bare m-HfO₂(001) surface, F atom (bonded to 2 Hf of the surface) of reacted BF3 (split into BF2 (on Hf and O) and F (on Hf)), coverage 0.95 per nm² / HSE06 ΔSCF on r2SCAN+rVV10 geometries (remark: not checked against measurements; the surface is metastable, as it has a lower form; other products may be lower) / core-level F 1s binding-energy shift (relative to F bonded to B in gaseous BF3) -4.37 eV
quartz (silicon dioxide) (P3₂21), K in an interstitial position complexed with C at the O position, charge 0, spin 1/2, about C1 symmetry, nucleus: C with 3 Si at 1.82 to 1.84 Å, part of the defect and with the most spin / DFT-HSE06 / isotropic ¹³C hyperfine coupling a 62.5 MHz / axial ¹³C hyperfine coupling b (A∥ = a + 2b) 68.7 MHz / net spin on the atom (in its Voronoi cell) 0.819 electrons / net s spin on the atom (in its PAW sphere) 0.022 electrons / net p spin on the atom (in its PAW sphere) 0.383 electrons